{"formula": "bare monoclinic HfO2(001) substrate", "case": "ordered monolayer of the phosphonic acid C10H6F17O3P (R-PO(OH)2 → RPO3H* + H*, R = 1H,1H,2H,2H-perfluorodecyl, H* on a surface anion), coverage 3.79 molecules nm⁻², 1 per surface cell", "xc": "BEEF-vdW on rev-vdW-DF2 geometries", "remark": "not checked against measurements; includes a rearrangement of the surface", "energy change per molecule on reaction of the gas with the uncoated surface (negative if energy is released) [eV]": -3.53}
{"formula": "bare anatase TiO2(101)", "case": "ordered monolayer of the carboxylic acid C7H6O2 (R-COOH → RCOO* + H*, R = phenyl, H* on a surface anion), 3.45 molecules per nm², 2 per cell", "xc": "r2SCAN+rVV10 on rev-vdW-DF2 geometries", "remark": "not checked against measurements", "energy change per molecule on reaction of the gas with the uncoated surface (negative if energy is released) [eV]": -1.76}
{"formula": "bare Ir(111)", "case": "ordered monolayer of the thiol C4H10S (R-SH → RS* + ½ H2, R = butyl), 3.93 molecules per nm², 1 per cell", "xc": "BEEF-vdW on rev-vdW-DF2 geometries", "remark": "not checked against measurements; a thicker slab probably binds a little more strongly", "energy change per molecule on reaction of the gas with the uncoated surface (negative if energy is released) [eV]": -1.56}
{"formula": "Al2O3(0001) (α phase, clean surface)", "case": "ordered monolayer of the sulfonic acid C4H10O3S (R-SO3H → RSO3* + H*, R = butyl, H* on a surface anion), coverage 3.41 molecules nm⁻², 2 per surface cell", "xc": "rev-vdW-DF2", "remark": "not checked against measurements", "energy change per molecule on reaction of the gas with the uncoated surface (negative if energy is released) [eV]": -3.16, "areal reaction energy ΔE/A (uncoated surface and gas as reference, ΔE < 0 favorable) [eV/nm²]": -10.8}
{"formula": "bare Cu(100) surface", "case": "ordered monolayer of the carboxylic acid C3H6O2 (R-COOH → RCOO* + ½ H2, R = ethyl), coverage 5.26 molecules nm⁻², 2 per surface cell", "xc": "BEEF-vdW on rev-vdW-DF2 geometries", "remark": "not checked against measurements", "energy change per molecule on reaction of the gas with the uncoated surface (negative if energy is released) [eV]": -0.74, "φ (uncoated substrate) [eV]": 4.74}
{"formula": "bare monoclinic WO3(001) substrate", "case": "ordered monolayer of the phosphonic acid C8H19O3P (R-PO(OH)2 → RPO3H* + H*, R = octyl, H* on a surface anion), coverage 1.84 molecules nm⁻², 1 per surface cell", "xc": "r2SCAN+rVV10 on rev-vdW-DF2 geometries", "remark": "not checked against measurements; protons moved, so the layer isn't quite the equation's product", "energy change per molecule on reaction of the gas with the uncoated surface (negative if energy is released) [eV]": -2.68}
{"formula": "H:Ge(100)-(2×1) with one Ge–H bond per dimer atom", "case": "ordered monolayer of the alkyne C14H26 (Ge-H* + R-C≡CH → Ge-CH=CHR*, R = dodecyl), coverage 3.13 molecules nm⁻², 1 per surface cell", "xc": "BEEF-vdW on rev-vdW-DF2 geometries", "remark": "not checked against measurements", "energy change per molecule on reaction of the gas with the uncoated surface (negative if energy is released) [eV]": -2.43}
{"formula": "bare Ru(0001) surface", "case": "ordered monolayer of the sulfonic acid C18H38O3S (R-SO3H → RSO3* + ½ H2, R = octadecyl), coverage 3.17 molecules nm⁻², 1 per surface cell", "xc": "rev-vdW-DF2", "remark": "not checked against measurements", "energy change per molecule on reaction of the gas with the uncoated surface (negative if energy is released) [eV]": -3.13, "areal reaction energy ΔE/A (uncoated surface and gas as reference, ΔE < 0 favorable) [eV/nm²]": -9.9, "φ (uncoated substrate) [eV]": 5.38}
{"formula": "bare Mo(110) surface", "case": "ordered monolayer of the thiol C6H5F9S (R-SH → RS* + ½ H2, R = 1H,1H,2H,2H-perfluorohexyl), coverage 2.38 molecules nm⁻², 1 per surface cell", "xc": "r2SCAN+rVV10 on rev-vdW-DF2 geometries", "remark": "not checked against measurements", "energy change per molecule on reaction of the gas with the uncoated surface (negative if energy is released) [eV]": -3.18, "φ (uncoated substrate) [eV]": 4.76}
{"formula": "bare Ag(111)", "case": "ordered monolayer of the thiol C12H10S (R-SH → RS* + ½ H2, R = biphenyl-4-yl), 3.97 molecules per nm², 2 per cell", "xc": "optB88-vdW on rev-vdW-DF2 geometries", "remark": "not checked against measurements; without the metal adatoms that real thiolates bind", "energy change per molecule on reaction of the gas with the uncoated surface (negative if energy is released) [eV]": -1.64}
{"formula": "bare W(110) surface", "case": "ordered monolayer of the carboxylic acid C19H38O2 (R-COOH → RCOO* + ½ H2, R = octadecyl), coverage 4.72 molecules nm⁻², 1 per surface cell", "xc": "r2SCAN+rVV10 on rev-vdW-DF2 geometries", "remark": "not checked against measurements", "energy change per molecule on reaction of the gas with the uncoated surface (negative if energy is released) [eV]": -3.76, "φ (uncoated substrate) [eV]": 5.02}
{"formula": "bare Cu2O(111)", "case": "ordered monolayer of the phosphonic acid C11H25O3P (R-PO(OH)2 → RPO3H* + H*, R = undecyl, H* on a surface anion), 4.84 molecules per nm², 3 per cell", "xc": "BEEF-vdW on rev-vdW-DF2 geometries", "remark": "not checked against measurements; a non-stoichiometric surface may be more stable; not every molecule is bonded to the surface; protons moved, so the layer isn't quite the equation's product; includes a rearrangement of the surface", "energy change per molecule on reaction of the gas with the uncoated surface (negative if energy is released) [eV]": -2.18}
{"formula": "bare monoclinic ZrO2(-111) substrate", "case": "ordered monolayer of the phosphonic acid C8H19O3P (R-PO(OH)2 → RPO3H* + H*, R = octyl, H* on a surface anion), coverage 4.51 molecules nm⁻², 2 per surface cell", "xc": "optB88-vdW on rev-vdW-DF2 geometries", "remark": "not checked against measurements; a proton has passed between the heads, so the equation gives their average form", "energy change per molecule on reaction of the gas with the uncoated surface (negative if energy is released) [eV]": -3.44}
{"formula": "bare Co(0001)", "case": "ordered monolayer of the thiol C12H23F3S (R-SH → RS* + ½ H2, R = 12,12,12-trifluorododecyl), 3.81 molecules per nm², 1 per cell", "xc": "optB88-vdW on rev-vdW-DF2 geometries", "remark": "not checked against measurements", "energy change per molecule on reaction of the gas with the uncoated surface (negative if energy is released) [eV]": -2.96}
{"formula": "bare TiN(100)", "case": "ordered monolayer of the amine C8H19N (R-NH2 → RNH2*, R = octyl), 4.48 molecules per nm², 2 per cell", "xc": "r2SCAN+rVV10 on rev-vdW-DF2 geometries", "remark": "not checked against measurements", "energy change per molecule on reaction of the gas with the uncoated surface (negative if energy is released) [eV]": -1.50, "φ (uncoated substrate) [eV]": 2.78}
{"formula": "bare Au(111) surface", "case": "ordered monolayer of the alkyne C20H38 (R-C≡CH → RCC* + ½ H2, R = octadecyl), coverage 4.58 molecules nm⁻², 1 per surface cell", "xc": "rev-vdW-DF2", "remark": "not checked against measurements; without the herringbone reconstruction", "energy change per molecule on reaction of the gas with the uncoated surface (negative if energy is released) [eV]": -1.29, "areal reaction energy ΔE/A (uncoated surface and gas as reference, ΔE < 0 favorable) [eV/nm²]": -5.9, "φ (uncoated substrate) [eV]": 5.44}